| Formula | Space group | System | Method | Remark | Result | observed |
|---|---|---|---|---|---|---|
| hexagonal GaN | - | substitutional arsenic on the gallium site, μ_tot(q = +1) = 1 μB, μ_tot(q = 0) = 0 μB | HSE06 | one charge is never the lowest (negative U) | transition level above valence band (+1/0) 2.44 eV; transition level below conduction band (+1/0) 0.78 eV | GaN (P63mc): defect level above the valence band 0.6 eV (for As, donor-like state, approximate value) |
| wurtzite AlN with Mg on 25% of the cation sites and Ta on 12.5% of the cation sites | - | (0001) film at -1% biaxial strain, one quasi-random Al30Mg12Ta6N48 cell | PBEsol | the same calculation in r2SCAN+rVV10 missed its lab check | optical permittivity perpendicular to c 5.19; optical permittivity along c 5.61 | - |
| In-Ga-Zn oxide (amorphous, 5:1:3 metal atomic ratio) | - | O atom (bonded to 2 In, 1 Ga and 1 Zn; 2.84 Å from the defect) at interstitial H (charge +1; as a hydroxyl; nearest metals Zn at 2.2 Å, Ga at 2.5 Å, In at 2.7 Å, In at 2.7 Å and In at 2.7 Å) | HSE06 on r2SCAN geometries | such values missed their lab check; a learned potential made the glass; the structure isn't a minimum in HSE06 | quadrupole coupling C_Q of ¹⁷O 2.91 MHz | - |
| monoclinic HfO2 | P2_1/c | rhodium interstitial defect, μ_tot(q = +3) = 0 μB, μ_tot(q = +2) = 1 μB | HSE06 | a lower electronic state was found; the host also self-traps holes; such energies were too low in their lab check | vertical photoionization energy (hole release from charge +3) 3.57 eV | - |
| Al(CH3)3 adsorbed on Ru(0001) | - | - | rev-vdW-DF2 | this method missed its lab check on binding energies; some starts fell apart, so it may be short-lived | harmonic free energy of adsorption at 10 Pa (200 °C) -0.49 eV; harmonic free energy of adsorption at 10 Pa (300 °C) -0.20 eV; harmonic free energy of adsorption at 10 Pa (400 °C) 0.08 eV | - |
| reaction Al(Me-amd)* → Al* + Me-amd* on Al-terminated RuAl(100) | - | Me-amd: N,N'-dimethylacetamidinate | optB88-vdW//rev-vdW-DF2 | the same calculation in rev-vdW-DF2 missed its lab check | activation barrier from the adsorbed reactant 0.27 eV | - |
| (110) surface of molybdenum with a 2×1 superstructure of oxygen in threefold hollows at half-monolayer coverage | - | surface Mo atom (bonded to 2 O and 10 Mo, and to N of the adsorbate; 1.0 Å below the adsorbate-free surface's top heavy atom) beside intact adsorbed pyridine, adsorbed at an areal density of 0.89/nm² | RPBE ΔSCF on r2SCAN+rVV10 geometries | its lab check passed, but had no case like this | core-level Mo 3d5/2 binding energy (from the Fermi level, calibrated to one measured line) 228.36 eV; core-level Mo 3d5/2 binding-energy shift (relative to the substrate's own line) 0.47 eV | - |
| an isolated pair of neutral Te and Xe atoms | - | lowest electronic state found, relative to the separate atoms | scalar-relativistic LDA | not checked against measurements | interaction energy (3.75 Å apart) -0.125 eV | - |
| (21-34) twin boundary of WC (WC structure) | - | - | RPBE | not checked against measurements; may not be converged | work of separation 4.04 J/m² | - |
| amorphous SiO2 with 4.1 OH per nm² | - | (1-ethyl-1,4-cyclohexadiene)(ethylbenzene)ruthenium adsorbed on a full inhibitor layer of (dimethylamino)trimethylsilane (bound by SiMe3(NMe2) + H* → SiC3H9* + C2H7N; 2.8 per nm²), 1.45 nm² cell, gas at 10 Pa | transition-state theory on rev-vdW-DF2//r2SCAN+rVV10 | not checked against measurements; crowded by its periodic images; one patch of a glass that a learned potential made; the slab has a lower form; with estimated vibrations | log10 of the equilibrium fractional coverage by the intact molecule, ignoring reactions (250 °C) -10.3 | - |
| LaNiSi2 | Cmcm | r2SCAN structure, axes c < a < b | r2SCAN + spin-orbit coupling + Boltzmann transport with a constant mean free path | the same calculation in r2SCAN missed its lab check; so anisotropic that a polycrystal's value can lie far from the mean | apparent carrier density from the size of the mean Hall coefficient at 295 K 3.27 ×10²² cm⁻³; Hall mobility at 295 K per nm of mean free path 1.24 cm²/(V s) | - |
| a-InGaZnO4 cooled at a rate of 270 × 10¹² K/s | - | O atom (of a hydroxyl; neighbours Zn at 2.15 Å (which has 3 O), In at 2.18 Å (6 O), In at 2.37 Å (5 O); H at 0.977 Å; 0.98 Å from the defect) at interstitial H (charge -1; as a hydroxyl; nearest metals Ga at 2.4 Å, In at 2.5 Å, Zn at 2.5 Å, In at 2.8 Å and In at 2.8 Å) | LAK ΔSCF on r2SCAN geometries | a learned potential made the glass; metals trap two of the electrons, and in HSE06 such forms are almost never as stable as charge +1; includes a lasting rearrangement of the glass; without the cell's charged background, about 0.2 eV higher per unit of positive charge | core-level O 1s binding-energy shift (relative to its element's mean in the defect-free film) 1.08 eV | - |
| gaseous CF3CH=CHCF3⁻ | - | doublet, anion of: (E)-1,1,1,4,4,4-hexafluoro-2-butene | ωB97X-D3(BJ) | - | least positive Hirshfeld charge on one F atom -0.17 e; most positive Hirshfeld charge on one F atom -0.12 e; Hirshfeld charge on each C atom that bears no H 0.15 e; Hirshfeld charge on each CH group -0.23 e; lowest Hirshfeld spin population on one F atom 0.01; highest Hirshfeld spin population on one F atom 0.04 | - |
| 4H-SiC(0001), with one H on each top Si atom | - | reaction Si-H* + MoOCl4 → Si-MoOCl3* + HCl, 0.98 nm² cell | rev-vdW-DF2//r2SCAN+rVV10 | not checked against measurements; on the hexagonally stacked one of this polytype's two terraces; the product isn't quite the equation's | reaction energy (from the separated reactants to the separated products) 1.75 eV | - |
| wz-Al0.75Sc0.25N with a cation-site Y concentration of 8.33% | - | (0001) monodomain film, in-plane biaxial strain +3%, a single quasi-random Al32Sc12Y4N48 configuration | PBEsol | not checked against measurements | elastic constant C11 256 GPa; elastic constant C12 128 GPa; elastic constant C13 126 GPa; elastic constant C33 140 GPa; elastic constant C44 111 GPa | - |
| β-Si3N4(0001) with 6.0 NH2/nm² and 6.0 NH/nm² | - | band of the rock of CH3 bonded to N (mixed with the antisymmetric N-C stretch of CH3 bonded to N; the 2nd highest in wavenumber of 3 such; 10 modes per cell) at the reacting site after the step N-H* + Hf(NMe2)4 → N-Hf(NMe2)3* + HNMe2, 1.5 nm² supercell | r2SCAN+rVV10 | not checked against measurements; the product may have lower forms | infrared intensity (per cell, field normal to the surface) 5.5 km/mol | - |
| cleavage of the AsBr–Br bond in gas-phase AsBr2 | - | - | PBE0-D3(BJ)//ωB97X-D3(BJ) | not checked against measurements | bond dissociation energy at 0 K 2.67 eV | - |
| PF2* → PF* + F* on Rh(111) | - | - | rev-vdW-DF2 | not checked against measurements | reaction energy (each species adsorbed separately) 0.37 eV | - |
| suspended 6-cation-layer-thick TiO2 membrane cut parallel to the (112) plane of anatase (I41/amd) | - | adsorbate density 1 H2O/29 Å² on each face | r2SCAN on r2SCAN+rVV10 geometries | not checked against measurements; sensitive to the arrangement of H | magnitude of the difference between its faces' vacuum levels 0.00 eV | - |
| clean (111) surface of platinum | - | one impact of a neutral 6.8 eV Xe atom, θi = 30° from the normal, impact parameters b1 = 1.00 Å and b2 = 1.90 Å (both top-layer Pt), Ts = 0 K, at F_max on the projectile | PBEsol on r2SCAN geometries | not checked against measurements; one trajectory, not a mean | potential energy (relative to the slab at rest and the projectile far away) 3.19 eV | - |
| reaction SiCl2SiCl3* → SiCl3* + SiCl2* on Si-terminated tetragonal MoSi2(112) precovered with 7.3 N per nm² | - | 1.24 nm² surface supercell | rev-vdW-DF2 | this method missed its lab check on clean surfaces' barriers; the surface itself rearranges; the layer has a lower arrangement that the search missed; may include a further rebuilding of the surface; a lower path, on which other bonds change too, may exist | activation barrier from the adsorbed reactant 1.42 eV | - |
| Si4O5N2 with an amorphous structure | - | reaction Si-N + HF → Si-F + H-N of one molecule with one Si-N bond, at one 1.84 Å Si–N bond selected for a low-energy product, attacked Si coordinated by 3 O and 1 N, leaving N by 3 Si at 110° and 142° to that bond | r2SCAN+rVV10 | a learned potential made the glass | calculated gap of the cell at Γ (before the molecule comes) 4.25 eV; calculated gap of the cell at Γ (with the molecule beside it, before it reacts) 4.38 eV; calculated gap of the cell at Γ (at the transition state) 4.22 eV; calculated gap of the cell at Γ (in the product) 4.54 eV | - |
| SiO2 on fully strained Si0.75Ge0.25(110) (a∥ = a_Si) | - | Si dangling bond (backed by three Si, a centre of the Pb family) near the interface, in the Si0.75Ge0.25, 0.8 Å away from interface 2 | TASK | one site in one model; the same calculation in HSE06 failed its lab check on Si and SiC | transition level above valence band of Si0.75Ge0.25 (0/-1) 0.77 eV | - |
| pair of neutral Tl and Bi atoms in vacuum | - | lowest-energy electronic solution found, classical scattering integral over the repulsive part of the pair potential, energy as ECM | scalar-relativistic ωB97M-V | not checked against measurements | momentum-transfer cross section (at 100 eV) 6.34 Å²; momentum-transfer cross section (at 300 eV) 4.28 Å²; momentum-transfer cross section (at 1000 eV) 2.55 Å²; momentum-transfer cross section (at 3000 eV) 1.46 Å² | - |
| a bilayer of α-In2Se3-type Ga2Se3 (fourfold side down) sliding from AbBcA BaAcB to AbBcA CbBaC stacking | - | sites lettered from the bottom, anions in capitals | optB86b-vdW | not checked against measurements; rough, as the gap is nearly or fully closed | change in the electrostatic potential step (vacuum above minus below) -29.2 mV; switchable 2D polarization (half the magnitude of the change in the vertical dipole per area) 0.129 pC/m | - |
| cubic Sc2O3 | - | substitutional magnesium on the scandium site, substituting at Wyckoff site 24d with 6 O around it at a mean 2.12 Å, best-case growth environment for doping, Mg and Sc chemical potentials -4.85 and -8.01 eV versus their elemental reservoirs | r2SCAN with HSE06 band edges | not checked against measurements | formation energy with Fermi level at valence band top (charge +2) 1.46 eV; formation energy with Fermi level at valence band top (charge +1) 1.14 eV; formation energy with Fermi level at valence band top (charge -1) 2.90 eV; formation energy with Fermi level in mid gap 0.06 eV | - |
| non-crystalline In-Ga oxide of metal composition In:Ga = 3:1 | - | In atom (with a share of the trapped electrons; neighbours O at 2.06, 2.16, 2.27 and 2.47 Å; nearest metal In at 2.80 Å; 3.88 Å from the defect) at interstitial H (charge -1; as a hydroxyl; nearest metals In at 2.7 Å, In at 2.7 Å, In at 2.7 Å, In at 2.8 Å and In at 2.9 Å) | LAK ΔSCF on r2SCAN geometries | not checked against measurements; a learned potential made the glass; it may ionize in a larger cell; metals trap two of the electrons, and in HSE06 such forms are almost never as stable as charge +1; without the cell's charged background, about 0.2 eV higher per unit of positive charge | core-level In 3d binding-energy shift (relative to its element's mean in the defect-free film) -0.86 eV | - |
| Si4O5N2/Si(001) interface with a nearby nitrogen vacancy | - | site in the amorphous Si4O5N2 film, 1.9 Å off interface 2, CN = 3 (Si) | TASK | one site in one model; one charge is only metastable; the defect moves or rebonds away from this site; the same calculation in HSE06 missed its lab check | transition level above valence band of Si (+1/-1) 1.37 eV | - |
| C | Fd-3m | nitrogen–vacancy centre, charge -1, spin 1, about C3v symmetry, nucleus: C with 4 C at 1.54 to 1.56 Å, 2.45 Å from the atom with the most spin, mean of 6 alike | r2SCAN on HSE06 geometries | - | net spin on the atom (in its Voronoi cell) 0.031 electrons | - |
| non-crystalline Ga-Zn oxide of metal composition Ga:Zn = 1:2 | - | O atom (bonded to 4 Zn; 2.13 Å from the defect) at an O vacancy holding one H (charge -1; as H on metal; the missing O was bonded to 4 Zn; nearest metals Zn at 1.6 Å, Zn at 1.8 Å, Zn at 1.9 Å, Zn at 2.1 Å and Zn at 2.9 Å) | HSE06 on r2SCAN geometries | such values missed their lab check; a learned potential made the glass; it may ionize in a larger cell; metals trap two of the electrons, and in HSE06 such forms are almost never as stable as charge +1 | quadrupole coupling C_Q of ¹⁷O 0.44 MHz | - |
| (0001)-oriented α-Al2O3 with its surface hydroxylated to 15.3 bridging OH per nm² | - | C atom (in CH4Al; bonded to 3 H and Al) of reacted AlMe (turned into CH4Al (with H from the slab, on O)), adsorbed at an areal density of 0.73/nm² | r2SCAN ΔSCF on r2SCAN+rVV10 geometries | its lab check passed, but had no case like this; other products may be lower | core-level C 1s binding energy (from the vacuum level of the adsorbate-free surface, calibrated to one measured line) 287.71 eV | - |
| wz-Al0.67Sc0.33N with a cation-site Gd concentration of 4.17% | - | σ = 0, Al30Sc16Gd2N48 SQS (one configuration), homogeneous P reversal, wurtzite → h-BN-like → inverted wurtzite | HSE06 on r2SCAN+rVV10 geometries | not checked against measurements | switching barrier 96.6 meV per formula unit | - |